First-principles data

- Nb2Ir9Rh (space group P4/mmm), Au substituting for Rh, 1 in 4: DFT (r2SCAN) density of states within about 0.4 eV of the Fermi level 0.703 states/eV per atom
- SrPt2GaGe (space group P4/nmm), neutral gallium interstitial (Ga_i), 30-atom host supercell: optB88-vdW density of states within about 0.4 eV of the Fermi level 0.452 states/eV per atom
- BaSr2Pd2 (space group Cmc21), (110) surface, 13.2 Å film: hybrid DFT (HSE06) (remark: doubtful: it includes the strain energy of another functional's geometry) surface energy 0.57 J/m2
- La4Ni5PtMn2Si8 (space group I-42m): N12 (remark: doubtful: it includes the strain energy of another functional's geometry) formation energy -0.90 eV/atom
- WTiC2 (space group Pmm2), tantalum-on-titanium substitution (Ta_Ti), 1 in every 8 substituted: r2SCAN+SOC density of states within about 0.4 eV of the Fermi level 0.643 states/eV per atom
- W3ReS2Se6 (space group Pm), neutral tungsten vacancy (V_W) (site 1 of 3), 24-atom host supercell: rVV10 density of states within about 0.4 eV of the Fermi level 0.489 states/eV per atom
- MgAl2O4 spinel: DD-r2SCANH calculated widest gap near the Fermi level 9.315 eV, calculated gap between filled and empty levels 9.315 eV
- Ga2SeS (space group P2/m), sheet, 2 layers: MACE-MPA-0+D3(BJ) (machine-learned potential) cleavage energy 0.34 J/m2
- Co5Ga6(001) (space group Immm), film thickness 12.0 Å: DFT-PBEsol density of states within about 0.2 eV of the Fermi level 0.542 states/eV per atom
- NaBiTi2O6 (space group R3), neutral sodium vacancy (V_Na), 40-atom supercell, referenced to the pure elements: DFT (r2SCAN) formation energy 4.79 eV
- Zr3Ta4C7 (space group P1): DFT (r2SCAN) lattice constant a 3.221 Å, lattice constant b 3.222 Å, lattice constant c 18.58 Å
- Zr2MnRh, (110) film, about 11 Å thick: DFT (r2SCAN) calculated band gap 0.00 eV